Simulation summary

The dilute limit of Sb doping in C40 TiSi$_2$ was studied in r2SCAN, where its heat of solution of Sb equals 0.87 eV, its heat of solution of Sb at saturation equals 0.87 eV, its change of volume by one atom of Sb equals 9.7 Å³ and its excess of the heat at saturation over that from the element equals 0.00 eV.

Within r2SCAN, the dilute limit of Sb doping in triclinic Zr$_7$N$_8$ (space group P-1, No. 2) is found to have a heat of solution of Sb of 3.97 eV, a heat of solution of Sb at saturation of 3.97 eV and a change of volume by one atom of Sb of 5.6 Å³.